DFT results

Calculations on the Ga primary knock-on atom (PKA) in InGaAs$_{2}$ (CuAu-ordered zinc blende structure, bonded to 4 As, 144-atom cell at 0 K, kicked along [-0.41 -1 -0.02], 41° from pointing at a bonded neighbour, on a line that passes 1.3 Å from the As atom 4.7 Å ahead, one trajectory after a recoil of 24.8 eV) with PBEsol on r²SCAN geometries (remark: not checked against measurements) yield an excess energy of the relaxed damaged cell over the undamaged cell of 4.27 eV. Calculations on the vacancy–Sc complex (VAl–ScAl) in AlN (charge 0, spin 3/2, about Cs symmetry, nucleus: Al with 4 N at 1.88 to 1.89 Å, 1.89 Å from the atom with the most spin, mean of 2 alike) with hybrid DFT (HSE06) (remark: the isotropic part lacks core polarization) yield a ²⁷Al Fermi contact coupling A$_{iso}$ of -7.60 MHz and an axial part b of the aluminum-27 hyperfine interaction (A∥ = A$_{iso}$ + 2b) of 0.49 MHz. With r²SCAN+rVV10//rev-vdW-DF2, we obtain for CuCp adsorbed on Al/Cu-terminated θ-CuAl2(101) (remark: the same calculation in rev-vdW-DF2 missed its lab check) a formation energy w.r.t. Cu(s) + CH$_{4}$(g) + H$_{2}$(g) of 5.60 eV. Calculations on the Si–Ga complex (SiAs–GaAs) in GaAs (charge +1, spin 1, about Cs symmetry, nucleus: As with 4 Ga at 2.43 to 2.47 Å, 4.11 Å from the atom with the most spin, mean of 2 alike) with DD-PBE0 on HSE06 geometries (remark: the ground state is unsure; the isotropic part lacks core polarization) yield an isotropic part of the ⁷⁵As hyperfine interaction of 8.75 MHz and a ⁷⁵As anisotropic hyperfine constant b (A∥ = a + 2b) of 9.19 MHz. With DD-PBE0 on HSE06 geometries, we obtain for the F–Nb complex (F$_{i}$–Nb$_{Zr}$) in monoclinic ZrO$_{2}$ (charge -1, spin 1/2, about C1 symmetry, nucleus: O with 3 Zr at 2.16 to 2.24 Å and 1 Nb at 2.24 Å, 2.24 Å from the atom with the most spin) a Fermi contact hyperfine coupling a$_{iso}$ of ¹⁷O of -2.79 MHz, an electron–nuclear dipolar coupling constant T for ¹⁷O (A∥ = A$_{iso}$ + 2T) of -3.13 MHz, an e²qQ/h for ¹⁷O of 0.42 MHz and a net spin within the atom's Voronoi cell of 0.025 electrons. With DFT (r2SCAN), we obtain for SiO$_{2}$ [P4$_{1}$2$_{1}$2, no. 92] (α-cristobalite structure, in tension along [100], other stresses relaxed) a strain energy at 38.8% tensile strain of 722.9 meV atom⁻¹, a strain energy at 39.4% tensile strain of 743.1 meV atom⁻¹, a strain energy at 40% tensile strain of 761.7 meV atom⁻¹, a strain energy at 40.6% tensile strain of 779.1 meV atom⁻¹, a strain energy at 41.2% tensile strain of 795.7 meV atom⁻¹ and a strain energy at 42.5% tensile strain of 824.7 meV atom⁻¹. Calculations on atomic O on the Mo/Si-terminated tetragonal MoSi2(110) surface (the most weakly bound atom of an adsorbed layer of 5.6 O atoms/nm² (3 per cell), with the others left on the surface, most stable site) with rev-vdW-DF2 yield a greatest distance moved by a host atom under the combined influence of the cell's O atoms of 0.40 Å and an energy needed to deform the host lattice to accommodate all O atoms in the cell of 0.83 eV. Calculations on the reaction Al(N(CH3)2)F2* → AlF2* + N(CH3)2* on Al/Ru-terminated RuAl(110) with r²SCAN+rVV10//rev-vdW-DF2 (remark: this method puts whole depositions too far uphill; the slab's lower magnetic state isn't used) yield a reaction energy with each species adsorbed separately of 0.53 eV. With LAK on r²SCAN geometries, we obtain for an O atom (bonded to 1 In, 1 Ga and 1 Zn; 2.88 Å from the defect) at interstitial H (charge -1; as H on metal; nearest metals Ga at 1.6 Å, In at 1.9 Å, Zn at 2.7 Å, Zn at 3.0 Å and Ga at 3.2 Å) in amorphous indium gallium zinc oxide with an atomic ratio of In:Ga:Zn = 2:1:3 (remark: such values missed their lab check; a learned potential made the glass; usually not the lowest form at this charge) a C_Q(¹⁷O) of -3.96 MHz. With RPBE ΔSCF on r²SCAN+rVV10 geometries, we obtain for an O atom (bonded to C, and to 2 Ir of the surface) of intact adsorbed HCHO on 0.25 ML O(fcc)/Ir(111)-(2×2) (coverage 0.98 per nm²) (remark: at best metastable, as a reacted form is lower) an O 1s BE (vs. E$_{F}$, one-point calibration to experiment) of 530.58 eV. With DFT (r2SCAN), we obtain for an H interstitial near where HfO$_{2}$ meets the (110) face of GaAs (5.4 Å into the amorphous HfO2 from interface 1, the upper (110) face of GaAs against HfO2, bonded to 1 O at charge +1, bonded to 2 Hf at charge -1) (remark: one site in one model; shallow levels aren't counted) a stable charge state across the GaAs band gap of -1 e. Calculations on an O atom (bonded to 2 In and 1 Ga at 1.86 to 2.16 Å) in amorphous indium-gallium oxide (1:1 In:Ga) (defect-free, quenched sample 8) with DFT (r2SCAN) (remark: such values missed their lab check; a learned potential made the glass) yield a C_Q(¹⁷O) of 4.54 MHz and an asymmetry parameter of the nuclear quadrupole interaction of 0.47.